Computed values

formula	space group	system	functional	remark	result
D03 Fe$_3$Ge	-	aluminum at the germanium position, 1 out of 8	r2SCAN+rVV10	-	density of states N(E) averaged over approximately E$_F$ ± 0.4 eV 0.781 states/eV per atom; spin polarisation of the electronic states near the Fermi level -50.97 %; net spin magnetisation per cell 56.44 μ_B; maximum site-projected spin moment 2.696 μ_B
orthorhombic CaPdP	Pmc2$_1$	-	DFT (r2SCAN)	-	ΔH$_f$ -1.14 eV/atom
orthorhombic Fe$_4$PtNi	Pmmm	(110) facet, 4.2 Å thin film	HSE12s	-	calculated band gap 0.00 eV
monoclinic Cd$_3$HgZn$_4$S$_8$	Pm	gold at the zinc position (site 1 of 4), 1 out of 8	r2SCAN+rVV10	doubtful	net spin magnetisation per cell 0.333 μ_B; maximum site-projected spin moment 0.077 μ_B
rhombohedral Co$_3$Al$_4$	R3m	-	WC	-	density of states N(E) averaged over approximately E$_F$ ± 0.2 eV 0.776 states/eV per atom; spin polarisation of the electronic states near the Fermi level -33.41 %; maximum site-projected spin moment 1.319 μ_B
filled skutterudite BaPt$_4$Ge$_{12}$	-	-	mBEEF	-	density of states N(E) averaged over approximately E$_F$ ± 0.4 eV 0.484 states/eV per atom
Li2HOCl	P4mm	sheet, 1 layer	rVV10	doubtful	EA 4.88 eV
PrC3O6H3	R3m	neutral O vacancy (2-fold site), 26-atom cell	hybrid DFT (HSE06)	doubtful	calculated largest gap near E$_F$ 3.019 eV